DFT-LDA run on ditantalum silicide (100) (space group Pnma, orthorhombic), slab thickness = 6.7 Å finished: density of states within about 0.2 eV of the Fermi energy = 0.827 states/eV per atom
DFT (PBEsol) run on SrRhSn (100) (space group P4/nmm, tetragonal), slab thickness = 6.7 Å finished: density of states within about 0.2 eV of the Fermi energy = 0.534 states/eV per atom